Computed values

[r2SCAN+rVV10] WF6 adsorbed on amorphous Si3N4 with 4.3 F and 4.3 NH per nm², coverage 0.86 per nm², intact (remark: one small patch, and a learned potential made the glass; the surface is metastable, as it has a lower form; at best metastable, as a reacted form is lower in r2SCAN+rVV10): surface distortion energy = 0.37 eV, E(adsorbate in adsorbed geometry) − E(relaxed free adsorbate) = 1.20 eV, interaction energy between the distorted adsorbate and distorted surface = -2.10 eV, nonlocal vdW term of the adsorption energy = -0.36 eV
[r2SCAN+rVV10] GaMe3 adsorbed on Si(100)-(2×1), with one Br on each dimer atom, coverage 0.85 per nm², intact (remark: at best metastable, as a reacted form is lower in r2SCAN+rVV10): surface distortion energy = 0.00 eV, E(adsorbate in adsorbed geometry) − E(relaxed free adsorbate) = 0.01 eV, interaction energy between the distorted adsorbate and distorted surface = -0.44 eV, nonlocal vdW term of the adsorption energy = -0.26 eV
[r2SCAN+rVV10] SiMe4 adsorbed on Ge(100)-(2×1), with one OH and one H on each dimer, and every OH on the same side of the row, coverage 0.78 per nm², intact: surface distortion energy = 0.02 eV, E(adsorbate in adsorbed geometry) − E(relaxed free adsorbate) = 0.01 eV, interaction energy between the distorted adsorbate and distorted surface = -0.41 eV, nonlocal vdW term of the adsorption energy = -0.26 eV
[r2SCAN+rVV10] dicobalt hexacarbonyl tert-butylacetylene adsorbed on bare Cu2O(111), coverage 0.81 per nm², intact (remark: partly dissociated, with a bond stretched by over 18%; the surface is metastable, as it has a lower form; a bond of the surface opens): surface distortion energy = 3.25 eV, E(adsorbate in adsorbed geometry) − E(relaxed free adsorbate) = 3.98 eV, interaction energy between the distorted adsorbate and distorted surface = -9.08 eV, nonlocal vdW term of the adsorption energy = -1.03 eV
[r2SCAN+rVV10] MeOH adsorbed on chlorinated α-Al2O3(0001), with 5.1 terminal Cl and 5.1 bridging OH per nm², coverage 0.73 per nm², intact: surface distortion energy = 0.93 eV, E(adsorbate in adsorbed geometry) − E(relaxed free adsorbate) = 0.07 eV, interaction energy between the distorted adsorbate and distorted surface = -2.01 eV, nonlocal vdW term of the adsorption energy = -0.26 eV, ZPE change on adsorption = 0.10 eV, highest harmonic vibrational frequency of the adsorbate = 3562 cm^-1
[r2SCAN+rVV10] pyridine adsorbed on α-cristobalite SiO2(101) with 4.9 OCH3 per nm², coverage 0.61 per nm², intact (remark: distant slab atoms move, so it may depend on the cell's size): surface distortion energy = 0.07 eV, E(adsorbate in adsorbed geometry) − E(relaxed free adsorbate) = 0.01 eV, interaction energy between the distorted adsorbate and distorted surface = -0.54 eV, nonlocal vdW term of the adsorption energy = -0.30 eV
[r2SCAN+rVV10] SiH2(NEt2)2 adsorbed on fluorinated rutile TiO2(110), with 5.2 terminal F and 5.2 bridging F per nm², coverage 0.65 per nm², intact (remark: the gap nearly closes, so it's sensitive to the cell and method; the surface is metastable, as it has a lower form; at best metastable, as a reacted form is lower in r2SCAN+rVV10): surface distortion energy = 0.26 eV, E(adsorbate in adsorbed geometry) − E(relaxed free adsorbate) = 0.17 eV, interaction energy between the distorted adsorbate and distorted surface = -1.75 eV, nonlocal vdW term of the adsorption energy = -0.61 eV
[r2SCAN+rVV10] C2H6 on the bare (110) surface of rutile SnO2, coverage 0.78 per nm², intact: surface distortion energy = 0.04 eV, E(adsorbate in adsorbed geometry) − E(relaxed free adsorbate) = 0.08 eV, interaction energy between the distorted adsorbate and distorted surface = -0.69 eV, nonlocal vdW term of the adsorption energy = -0.25 eV
[r2SCAN+rVV10] acetylacetone (enol) adsorbed on amorphous Ta2O5 with 4.7 OH per nm², coverage 0.79 per nm², intact (remark: one small patch, and a learned potential made the glass; the surface is metastable, as it has a lower form): surface distortion energy = 0.30 eV, E(adsorbate in adsorbed geometry) − E(relaxed free adsorbate) = 0.04 eV, interaction energy between the distorted adsorbate and distorted surface = -1.69 eV, nonlocal vdW term of the adsorption energy = -0.60 eV
[r2SCAN+rVV10] CH4 adsorbed on the bare W2N(001) surface (tetragonal, β-Mo2N structure), coverage 0.68 per nm², intact (remark: the surface is metastable, as it has a lower form): surface distortion energy = 0.02 eV, E(adsorbate in adsorbed geometry) − E(relaxed free adsorbate) = 0.02 eV, interaction energy between the distorted adsorbate and distorted surface = -0.32 eV, nonlocal vdW term of the adsorption energy = -0.16 eV, ZPE change on adsorption = 0.02 eV, highest harmonic vibrational frequency of the adsorbate = 3156 cm^-1
[r2SCAN+rVV10] GaMe3 adsorbed on AlN(10-10), with one OH on each top Al and one H on each top N, coverage 1.08 per nm², intact (remark: the surface is metastable, as it has a lower form): surface distortion energy = 0.22 eV, E(adsorbate in adsorbed geometry) − E(relaxed free adsorbate) = 0.21 eV, interaction energy between the distorted adsorbate and distorted surface = -1.41 eV, nonlocal vdW term of the adsorption energy = -0.35 eV
[r2SCAN+rVV10] GaEt3 adsorbed on fluorinated β-Ga2O3(010), with 2.9 terminal F and 8.7 bridging F per nm², coverage 0.73 per nm², intact (remark: the surface is metastable, as it has a lower form; at best metastable, as a reacted form is lower in r2SCAN+rVV10): surface distortion energy = 0.49 eV, E(adsorbate in adsorbed geometry) − E(relaxed free adsorbate) = 0.38 eV, interaction energy between the distorted adsorbate and distorted surface = -2.26 eV, nonlocal vdW term of the adsorption energy = -0.57 eV
[r2SCAN+rVV10] iPrOH adsorbed on GaN(0001), with OH on three in four of the top Ga atoms and H2O on the rest, coverage 0.95 per nm², intact (remark: the slab has an unscreened polarization field; the surface is metastable, as it has a lower form): surface distortion energy = 0.35 eV, E(adsorbate in adsorbed geometry) − E(relaxed free adsorbate) = 0.06 eV, interaction energy between the distorted adsorbate and distorted surface = -1.32 eV, nonlocal vdW term of the adsorption energy = -0.25 eV
[r2SCAN+rVV10] HfCp(NMe2)3 adsorbed on bare InP(110), coverage 0.68 per nm², intact: surface distortion energy = 0.24 eV, E(adsorbate in adsorbed geometry) − E(relaxed free adsorbate) = 0.66 eV, interaction energy between the distorted adsorbate and distorted surface = -2.30 eV, nonlocal vdW term of the adsorption energy = -0.70 eV
[r2SCAN+rVV10] bis(ethylcyclopentadienyl)ruthenium(II) on the clean Rh(111) surface, coverage 1.01 per nm², intact (remark: partly dissociated, with a bond stretched by over 18%): surface distortion energy = 0.40 eV, E(adsorbate in adsorbed geometry) − E(relaxed free adsorbate) = 6.04 eV, interaction energy between the distorted adsorbate and distorted surface = -9.08 eV